Calculated properties

Crystal & Symmetry & Functional & Magnetization M [μB/atom] \\
\hline
KAg$_2$PtF$_8$ & P$\bar{1}$ & r2SCAN & 0.00 \\